DFT results

r2SCAN predicts that Ru4Rh3 (No. 164) has a mass density of 12.44 g cm⁻³, an E_compound − E_competing phases of 10 meV per atom, a cohesion energy of 5.93 eV per atom and a D(E_F) of 0.98 per eV per atom.